Calculated properties

When SnZnO2 (P4/nmm, tetragonal) is calculated with SevenNet-l3i5+D3(BJ) (machine-learned potential) (remark: without LO-TO splitting), the highest phonon wavenumber at q = 0 (without LO–TO splitting) is 503 cm⁻¹. We ran rigid-ion Morse (force field) on Mg2TiSnO6 (R3) (-3.6% biaxial strain in the (10-10) plane) and found that its E_strain is 27.10 meV per atom and its avg. in-plane stress (+ = tension) is -11.40 GPa.